Computed values

Calculations on AgTl3As2Se2 (P-4m2) with GGA-PBEsol yield an elastic stiffness coefficient c44 of 20.97 GPa, a Poisson's ratio from the Hill-averaged bulk and shear moduli of 0.356, a longitudinal acoustic velocity (polycrystalline average) of 3.047 km s⁻¹, a polycrystalline transverse sound velocity of 1.440 km s⁻¹ and a θ_D^el of 156.4 K.
Calculations on Ir2CdAl (P4/mmm) with PET-OMat-S (machine-learned potential) yield an elastic stiffness coefficient c44 of 101.7 GPa, a Poisson's ratio from the Hill-averaged bulk and shear moduli of 0.294, a longitudinal acoustic velocity (polycrystalline average) of 4.598 km s⁻¹, a polycrystalline transverse sound velocity of 2.482 km s⁻¹ and a θ_D^el of 331.4 K.
With GGA-PBEsol, we obtain for GaAsO3 (R3m) an elastic stiffness coefficient c44 of 8.24 GPa.
Calculations on SrScIn (P4/nmm) with PET-OMAD-S (machine-learned potential) yield an elastic stiffness coefficient c44 of 15.73 GPa, a Poisson's ratio from the Hill-averaged bulk and shear moduli of 0.276, a longitudinal acoustic velocity (polycrystalline average) of 3.605 km s⁻¹, a polycrystalline transverse sound velocity of 2.004 km s⁻¹ and a θ_D^el of 211.5 K.
With MACE-MPA-0 (machine-learned potential), we obtain for Pd5Pt (P4/mmm) an elastic stiffness coefficient c44 of 78.76 GPa, a Poisson's ratio from the Hill-averaged bulk and shear moduli of 0.354, a longitudinal acoustic velocity (polycrystalline average) of 4.205 km s⁻¹, a polycrystalline transverse sound velocity of 2.000 km s⁻¹ and a θ_D^el of 268.7 K.
Calculations on MgYPdAg (F-43m) with DFT-LDA yield an elastic stiffness coefficient c44 of 20.35 GPa, a Poisson's ratio from the Hill-averaged bulk and shear moduli of 0.399, a longitudinal acoustic velocity (polycrystalline average) of 4.129 km s⁻¹, a polycrystalline transverse sound velocity of 1.691 km s⁻¹ and a θ_D^el of 214.5 K.
Calculations on Co2Ir (P-6m2) with PET-OMat-S (machine-learned potential) (remark: not the ground state) yield an elastic stiffness coefficient c44 of 91.80 GPa, a Poisson's ratio from the Hill-averaged bulk and shear moduli of 0.258, a longitudinal acoustic velocity (polycrystalline average) of 5.000 km s⁻¹, a polycrystalline transverse sound velocity of 2.854 km s⁻¹ and a θ_D^el of 408.2 K.
With PET-OMAD-S (machine-learned potential), we obtain for In2BSb3 (I-4m2) an elastic stiffness coefficient c44 of 27.66 GPa, a Poisson's ratio from the Hill-averaged bulk and shear moduli of 0.321, an empirically predicted hardness H_V of 3.386 GPa, a longitudinal acoustic velocity (polycrystalline average) of 3.781 km s⁻¹, a polycrystalline transverse sound velocity of 1.942 km s⁻¹ and a θ_D^el of 212.8 K.